Calculated properties

Calculations on an O atom (neighbours Ga at 1.81 Å (which has 4 O), Zn at 1.90 Å (4 O), In at 2.08 Å (4 O); 2.91 Å from the defect) at interstitial H (charge -1; as H on metal; nearest metals In at 1.8 Å, Ga at 2.7 Å, Zn at 2.9 Å, Ga at 2.9 Å and In at 2.9 Å) in non-crystalline InGaZnO₄ formed by cooling at 3 kelvin per picosecond with r2SCAN meta-GGA (remark: not checked against measurements; a learned potential made the glass; usually not the lowest form at this charge; includes a lasting rearrangement of the glass; without the cell's charged background, about 0.2 eV higher per unit of positive charge; with the core hole its sign may differ) yield an initial-state O 1s binding-energy shift (relative to its element's mean in the defect-free film) of -0.07 eV and an initial-state O 1s binding-energy shift (relative to the same atom without the defect) of 0.29 eV.